DFT results

Al5CuPtCo in P4mm, #99, (110) face, 8.0 Å film / r2SCAN / average distance from each atom to its closest neighbor: 2.547 angstrom / distance between the top and bottom atomic planes of the slab: 6.426 angstrom / shortest interatomic distance: 2.412 angstrom
Ni3Co in R-3m, #166, (11-20) face, 3.7 Å film / PBEsol+SOC / density of electronic states g(E) within roughly 0.2 eV on either side of the Fermi level: 1.593 states/eV per atom / max. atomic spin moment m_s: 1.938 μ_B / highest atom-resolved orbital moment m_L in absolute value: 0.100 μ_B